First-principles data

ligand-exchange pathway from SiHI2CH2CH3 + Zn(C2H5)2 to SiI2(CH2CH3)2 + ZnH(C2H5) in the gas phase by ωB97M-V//ωB97X-D3(BJ) → Eckart transmission coefficient for the highest-energy transition state at 100 °C 1, Eckart transmission coefficient for the highest-energy transition state at 200 °C 1, Eckart transmission coefficient for the highest-energy transition state at 300 °C 1, Eckart transmission coefficient for the highest-energy transition state at 400 °C 1
amorphous SiO2 with 4.1 OH per nm², band of the antisymmetric Si-O stretch of O bonded to two Si (one mode per cell) at the reacting site before the step O-H* + O-SiMe2(NMe2)* → (O)2SiMe2* + HNMe2 (earlier: SiMe2(NMe2)2 binds at O-H and loses NMe2 as HNMe2), 1.5 nm² cell by r2SCAN+rVV10 (remark: one small patch, and a learned potential made the glass) → bond length averaged over the stretching bonds 1.635 Å, k∥ (Cartesian, interatomic, along the bond) 23.4 eV/Å², weight of the assigned motion in the band 68 %
ZnS in No. 186, (0001) cleavage, wurtzite, cleavage between layers spaced by 2.34 Å, complementary Zn- and S-terminated faces by PBEsol on rescaled r2SCAN geometries (remark: not checked against measurements; may depend on the slab's thickness) → relaxed work of separation W_sep in the 1×1 surface cell (both surfaces combined) 2.96 J m-2, unrelaxed cleavage energy (total for both faces) 3.07 J m-2
Ti substituting for Hf at the (011) twin boundary in monoclinic HfO2, charge 0e, solute coverage 1/1.13 nm⁻² by PBEsol (remark: not checked against measurements; the cut leaves faces that lie above the crystal's plain ones) → solute-induced change in the work of separation per solute atom in the Rice-Wang model, lowest-energy site on either fracture surface (negative = embrittling) -0.45 eV